fcc Au by r2SCAN => modulus of rigidity (G) 18.5 GPa, Young's modulus (Y) 53.4 GPa [expt.: shear modulus 27 GPa (fcc), Young's modulus 77 GPa (293 K)]
YS2 in P21/c by r2SCAN => modulus of rigidity (G) 48 GPa, Young's modulus (Y) 120 GPa
Y-V-Ga compound YV₂Ga₄ in I4/mmm by r2SCAN => modulus of rigidity (G) 71 GPa, Young's modulus (Y) 174 GPa
Fe-Co compound Fe₅Co₂₄ in I4̄3m by r2SCAN => modulus of rigidity (G) 71 GPa, Young's modulus (Y) 191 GPa
As1 N1 Sc3 in Cmcm by r2SCAN => modulus of rigidity (G) 87 GPa, Young's modulus (Y) 209 GPa
O7 P4 Se1 in P1̄ by r²SCAN+rVV10 => modulus of rigidity (G) 8 GPa, Young's modulus (Y) 19 GPa
CaRu₂As₂ (calcium ruthenium arsenide) in I4/mmm by r²SCAN+rVV10 => modulus of rigidity (G) 62 GPa, Young's modulus (Y) 157 GPa
Al1 Ba1 N7 O2 Si5 in P1 by r2SCAN => modulus of rigidity (G) 93 GPa, Young's modulus (Y) 236 GPa